Calculated properties

## substitution of Ti by Mo at the coherent interface formed by C54 TiSi₂(001) and the O-terminated (0001) surface of α-quartz SiO₂, one solute atom per 0.59 nm², matched at 1:1 surface cells, rotated by 0.1°, SiO₂ strained by -2.9% and -3.4%, with a the shortest axis and c the longest
r²SCAN results
remark: not checked against measurements; an idealized interface, with no sites tried inside the SiO2; the host has moments that may be an artifact; the conductor would break within itself first; the fracture surfaces are metastable; the bare oxygen-rich face may have a lower form
free-surface segregation energy from a substitutional site in bulk TiSi₂ (negative if bound), solute on the TiSi₂ fracture surface: 0.00 eV